At the HSE06 level, W2O3I4 (No. 12) shows a calculated band gap of 0.00 eV.
According to r²SCAN, La4Pb2O (No. 139) has a bulk modulus of 60 GPa.
At the r2SCAN+U level, HfV2O6 (No. 12) shows a Debye-averaged speed of sound of 2.89 km s⁻¹, a maximum speed of sound in any direction of 7.38 km s⁻¹, a lowest elastic wave velocity along any direction of 1.77 km s⁻¹, a Zac (polycrystalline) of 25.9 MRayl and an amorphous limit of the lattice thermal conductivity at room temperature from the Cahill model of 0.94 W/(m K).
At the r2SCAN+rVV10 level, AgZn3GaS5 (No. 1) shows a density of 4.41 g/cm³, an energy relative to competing phases of 13 meV per atom and a cohesive energy of 3.48 eV/atom.
According to r2SCAN+rVV10, ordered Mg0.2Hg0.8Te (No. 160) has a density of 7.05 g/cm³, an energy relative to competing phases of 5 meV per atom and a cohesive energy of 2.04 eV/atom.
According to r²SCAN, the Mn3Pt (10-13) surface (No. 194) has a specific surface energy of 1.74 J m-2.
According to r2SCAN+rVV10, the (210) surface of Mg3CdTe4 (P-43m) has a specific surface energy of 0.53 J m-2.
According to r²SCAN, zircon-type NbBO4 has a phonon thermal conductivity κph in the direction where it is highest, from the Boltzmann equation with r2SCAN at room temperature of 46.15 W/(m K).
According to AMSET without the carriers' screening of phonons (r2SCAN's bands fitted to HSE06's, with spin-orbit coupling), Ca4PBr5 (C2/m) has an AMSET-calculated electron mobility μe at 600 K of 6 cm2/V·s, a peak n-type thermoelectric power factor S²σ at 600 K from AMSET of 4.4 μW/(cm K²), a Seebeck coefficient calculated with AMSET at 600 K and an electron concentration of 10¹⁹ cm⁻³ of -402 μV K⁻¹, a maximum figure of merit zT under electron doping at 600 K using an assumed lattice thermal conductivity of 0.22, an AMSET electron mobility along the second-best axis at 600 K of 7 cm2/V·s and a polar optical phonon scattering rate of electrons in the pure crystal at 600 K of 477.5 per ps.
According to r2SCAN, with independent particles, SrRh2Ga2 (No. 70) has a 365 nm k value of the film of 2.25 and a refractive index n of the film at 365 nm of 1.82.
At the HSE06 level, Li2CaGeO4 (lithium calcium germanate) (No. 121) shows a calculated minimum direct band gap of 6.24 eV.
According to r²SCAN, LaNi2Rh3 (P6/mmm) has a density of 9.78 g/cm³, an energy relative to competing phases of 6 meV per atom, a cohesive energy of 5.29 eV/atom and a total DOS at the Fermi energy of 0.94 per eV per atom.
At the r²SCAN level, Y4PtAg3 (No. 123) shows an electron-phonon resistivity at 300 K of 22.2 μΩ·cm.
At the r2SCAN, harmonic level, Sc5N4 (No. 12) shows a r2SCAN frequency of the lowest optical mode at Γ (negative values denote imaginary frequencies) of 207 cm-1, a highest q = 0 phonon frequency from the analytic part of the r2SCAN dynamical matrix of 584 cm-1, a lowest r2SCAN vibrational frequency among modes that double the unit cell (negative for an imaginary mode) of 114 cm-1, a frequency of the most unstable phonon mode from r2SCAN (negative, or 0 if all modes are stable) of 0 cm-1, a maximum phonon wavenumber at the r2SCAN level of 587 cm-1 and an average phonon frequency (r2SCAN) of 361 cm-1.
According to r²SCAN, orthorhombic zinc tin nitride (No. 33) has a net magnetic moment μ of 0.00 Bohr magnetons per atom.
According to r2SCAN+rVV10, ordered Mg0.5Hg0.25Zn0.25S (No. 121) has an aa component of the lattice thermal conductivity tensor at room temperature (BTE with r2SCAN force constants) of 4.20 W/(m K), a κph(300 K) parallel to b from the Peierls–Boltzmann equation at the r²SCAN level of 4.20 W/(m K), a r2SCAN BTE lattice thermal conductivity along c at room temperature of 2.81 W/(m K), a phonon mean free path at 50% cumulative lattice thermal conductivity at room temperature (BTE, r2SCAN) of 21.7 nm, an average LTC at room temperature excluding isotope scattering, from r2SCAN Boltzmann transport calculations of 3.81 W/(m K) and a Γ_4ph/Γ_total of heat-carrying phonons at room temperature (r2SCAN, BTE) of 26.0 %.
According to r²SCAN, Nd4Zn3Ga (No. 166) has a bulk modulus of 56 GPa.
According to r2SCAN+U, CuNb2O6 (copper niobate) (No. 60) has an elastic shear modulus of 68 GPa and a Young's modulus E of 175 GPa.
According to r²SCAN, the Ba3O2Cl (40-1) surface (No. 12) has a specific surface energy of 0.24 J m-2.
At the r2SCAN+rVV10 level, Tl3NbSe4 (No. 217) shows a density of 6.99 g/cm³, an energy relative to competing phases of -43 meV per atom and a cohesive energy of 3.76 eV/atom.
According to strained cells' levels (r2SCAN, without spin-orbit coupling), MgZn2O3 (No. 36) has a valence-band deformation potential of 0.8 eV.
According to HSE06, Gd3AlO6 (No. 36) has a calculated minimum direct band gap of 5.93 eV and a calculated Eg (with SOC) of 5.78 eV.
According to HSE06, YSc2N3 (No. 164) has a κL along a at room temperature (HSE06, BTE) of 16.77 W/(m K), a κ_lat along the b axis at room temperature from the phonon Boltzmann equation in HSE06 of 16.77 W/(m K), a BTE-predicted c-direction phonon thermal conductivity κph at room temperature in HSE06 of 15.06 W/(m K), a phonon mean free path at 50% cumulative lattice thermal conductivity at room temperature (BTE, HSE06) of 36.8 nm, a directionally averaged lattice thermal conductivity κL of the isotopically pure crystal at room temperature from the HSE06 phonon BTE of 16.20 W/(m K) and a HSE06 four-phonon scattering fraction for heat-carrying modes at room temperature of 5.8 %.
At the r2SCAN+rVV10 level, the (102) surface of orthorhombic BaCl2 (Pnma) shows a specific surface energy of 0.45 J m-2.